Cu2NiInS4 (space group I-42m)
functional: r²SCAN
EFG Vzz (S): 4.15 ×10²¹ V/m²
sulfur electric field gradient (EFG) asymmetry parameter: 0.87
size of the S NMR quadrupolar coupling CQ: 6.96 MHz
highest pure quadrupole resonance frequency of sulfur: 3.89 MHz